compound  symmetry  method  result
ordered ZrS1.5Se0.5  Pm, monoclinic  r²SCAN+rVV10  formation energy -1.80 eV per atom
MoCdInF6  P312  HISS  calculated band gap 4.03 eV